First-principles data

| formula | symmetry | case | functional | remark | result |
|---|---|---|---|---|---|
| HfCp(NMe2)3 adsorbed on bare C54-TiSi2(001) | - | adsorbed without dissociation, 0.64/nm² | r²SCAN+rVV10 | partly dissociated, with a bond stretched by over 18%; the thin slab distorts; the surface is metastable, as it has a lower form | adsorbate net charge from Bader analysis -0.37 e; work function change upon adsorption -0.46 eV |
| amorphous SiO$_2$ surface with OH at an areal density of 4.1 nm⁻² | - | intact adsorbed HfCp2Cl2, at a coverage of 0.69/nm² | r²SCAN on r²SCAN+rVV10 geometries | one small patch, and a learned potential made the glass; the surface is metastable, as it has a lower form | ΔE$_{vac}$ (adsorbate-covered minus adsorbate-free surface) -0.10 eV |
| O(2×1)/Mo(110) with threefold-hollow adsorption at θ_O = 0.5 | - | C atom (bonded to O and Co, and to 3 Mo of the surface; one of 2 alike) of intact adsorbed CoCp(CO)2, at a coverage of 0.89/nm² | PBEsol ΔSCF on r²SCAN+rVV10 geometries | its lab check passed, but had no case like this | C 1s core-level binding energy relative to E$_F$ (calibrated against one experimental peak) 285.07 eV |
| monoclinic HfO2 | P21/c | Ti on Hf's site, charge -1, spin 1/2, about C1 symmetry | DD-PBE0 on HSE06 geometries | - | net spin magnetization summed over all Hf sites 0.02 electrons; net spin magnetization summed over all O sites 0.08 electrons; net spin magnetization summed over all Ti sites 0.90 electrons |